Computed values

Compound  Space group  Case  Theory  Remark  Result  measured
Mg3Al2P4  C2/c  -  DD-PBE0  -  calculated electronic band gap 1.9 eV  -
A15 Ti3Ir  -  +2.25% uniaxial strain along [110], other dimensions held  PBEsol  -  E(ε) − E(0) 4.183 meV per atom; applied uniaxial stress (σ > 0 for tension) 4.063 GPa  -
CuInGeS4  I-4  -  PET-OMAD-S+D3(BJ) (machine-learned potential)  -  E_f -0.5 eV atom⁻¹  -
Mg3Y3Au2Cu  P-62m  -  LDA  doubtful: it includes the strain energy of another functional's geometry  E_f -0.5 eV atom⁻¹  -
Fe4IrRhSi2  P-4m2  -  LDA  -  calculated electronic band gap 0.0 eV  -
MgAgAlTe3  Cm  -  GW (G0W0@r2SCAN)  -  calculated E_g (direct) 1.965 eV  -
Rb2K2AuBr2Cl  P2/m  +3.6% biaxial strain in the (001) plane  BEEF-vdW  -  volume 42 Å³/atom  -
VSe  P63/mmc  +1.6% uniaxial strain along [1-100]  PBEsol+SOC  not the ground state  electronic DOS in a window of about ±0.2 eV centered on the Fermi energy 0.983 states/eV per atom; largest single-site spin moment (m_max) 2.306 μB; magnitude of the largest atomic orbital magnetic moment 0.039 μB  -
YGaSnSi  P4/mmm  +2% biaxial strain in the (110) plane  MACE-MPA-0 (machine-learned potential)  -  E(ε) − E(0) 5.539 meV per atom; average in-plane normal stress (+ tensile, − compressive) 2.049 GPa  -
C32H34N2O2S2  P-1  at 3 GPa  LDA  doubtful  harmonic mean of the directional hole effective masses 4.653 m0  -
AgAu7CuSn2  Cm  -0.75% uniaxial strain along [100]  LDA  -  electronic DOS in a window of about ±0.4 eV centered on the Fermi energy 0.316 states/eV per atom  -
ordered NiSi0.25Ge0.75  Pm  -1.5% biaxial strain in the (010) plane  r2SCAN  -  volume 13 Å³/atom  -
HgSnSe  P4/nmm  -  PBEsol  doubtful  RI at 589 nm 4.212; extinction coefficient κ (λ = 589 nm) 4.620  -
alpha-MnSO4  -  -  SCAN  -  largest single-site spin moment (m_max) 4.599 μB  ordered moment 4.8 μB (orthorhombic, for Mn, 4.2 K)
Na2RuBr6  R-3  -  r2SCAN+rVV10  -  calculated electronic band gap 0.0 eV  -
FeNiAs  P-62m  -  PBEsol+SOC  not the ground state  electronic DOS in a window of about ±0.2 eV centered on the Fermi energy 0.803 states/eV per atom; largest single-site spin moment (m_max) 1.524 μB; magnitude of the largest atomic orbital magnetic moment 0.049 μB  -
ordered Ti2AlSn2.5Ge0.5  Cm  -  r2SCAN  -  calculated density 6.604 g/cm^3; average nearest-neighbour interatomic distance 2.797 angstrom; lattice parameter along the a axis 7.773 angstrom; b-axis length 7.945 angstrom; cell length c 7.673 angstrom; ∠(a, c) of the conventional cell 104.7 deg  -
VPt2SSe5  P3m1  on the lattice of TaPt2SSe5  rVV10  -  B_0 35 GPa  -
BaNiS3  P63/mmc  -  PBEsol  -  volume 20 Å³/atom  -
cubic antiperovskite Ca3GeO  Pm-3m  at 4 GPa  PBEsol  -  power reflection coefficient at 589 nm 37.11 %; RI at 589 nm 3.288; extinction coefficient κ (λ = 589 nm) 1.589; RI at 193 nm 1.096  -
Li2PtH6  Fm-3m  +2% uniaxial strain along [110]  vdW-DF-C09  -  E(ε) − E(0) 0.594 meV per atom; applied uniaxial stress (σ > 0 for tension) 1.208 GPa  -
Tl2NbBr4I2  I4/mmm  -  r2SCAN  -  volume 34 Å³/atom  -
Pb7SnS8  Fm-3m  -  PBEsol  -  calculated electronic band gap 0.0 eV  -
RbIrS2  P-3m1  -  r2SCAN+D3(BJ)  -  E_f -0.9 eV atom⁻¹  -
C4H7BrAtNS2  Cc  -  PBEsol  doubtful: the cell isn't fully relaxed  volume 15 Å³/atom  -
Al4Ni3Ag  P-4m2  -  r2SCAN-L  doubtful: it includes the strain energy of another functional's geometry  E_f -0.3 eV atom⁻¹  -
FeNiCo16  C2/m  -  PBEsol  -  volume 10 Å³/atom  -
ordered Ga0.5Al0.5N  P3m1  P3m1 order with 50% unlike pairs  PBEsol  -  volume 11 Å³/atom  -
CaPbHfNbO6  P4/nmm  -  PBEsol  -  electronic DOS in a window of about ±0.4 eV centered on the Fermi energy 0.354 states/eV per atom  -
PdFeCl4  I-4  spins up-up-down-down  r2SCAN  -  calculated electronic band gap 0.0 eV  -
O3-NaCoO2  R-3m  -0.5% uniaxial strain along [1-100]  PBEsol  doubtful  static ε_r 11  -
ordered LaCuAl0.5Ga2.5  Amm2  -2.4% uniaxial strain along [001]  r2SCAN  -  lattice parameter along the a axis 6.136 angstrom; b-axis length 6.124 angstrom; cell length c 10.14 angstrom; calculated density 6.802 g/cm^3; average nearest-neighbour interatomic distance 2.580 angstrom; smallest first-neighbour distance of aluminum 2.396 angstrom  -